Calculated properties

[GGA-PBEsol] ordered Cd0.5Zn0.5Se0.25Te0.75 (P-4m2, tetragonal): B_0 = 48 GPa